Computed values

LaRhIn2 (space group No. 63) by PBE => crystal density 8.28 g cm⁻³, E_coh 4.30 eV per atom, DOS at the Fermi level 0.47 per eV per atom